We ran r2SCAN+rVV10 on a slab model of the monoclinic HfO$_{2}$ (111) surface (P21/c, free-standing, 5 cation layers) (2 O replaced by 2 F apiece on each surface per 49 Å² cell) (remark: not checked against measurements) and found that its surface stress along the cell's 7.26 Å edge (positive if tensile) is 2.29 N/m, its surface stress perpendicular to the cell's 7.26 Å edge (positive if tensile) is 1.61 N/m and its magnitude of the shear surface stress along the cell's 7.26 Å edge is 0.17 N/m.